DFT results

Compound & Case & Theory & Remark & Surface reaction energy ΔE, each adsorbate in its own cell [eV] \\
\hline
HfH(NH)F* dissociation into HfHF* and NH* on the Hf/N-terminated HfN(100) surface & - & r2SCAN+rVV10//rev-vdW-DF2 & this method puts whole depositions too far uphill & 1.74 \\
reaction NH* → H* + N* on Al/Co-terminated CoAl(110) precovered with 6.6 Al(CH3) per nm² & in-plane cell area 0.91 nm² & optB88-vdW//rev-vdW-DF2 & not checked against measurements; an adsorbed state may be short-lived & 0.44 \\
the reaction Zr(CH3O)(MeCp)2(CH3)* + H* → Zr(CH3O)(MeCp)2* + CH4* on Si-terminated ZrSi2(021) (axes c < a < b) & - & optB88-vdW//rev-vdW-DF2 & this method puts whole depositions too far uphill & -0.38 \\
acac loss from adsorbed Ir(CH$_{2}$CH)(acac), giving Ir(CH$_{2}$CH)* + acac*, on Ir(100) & acac: acetylacetonate & rev-vdW-DF2 & this method puts whole depositions too far uphill & 0.05 \\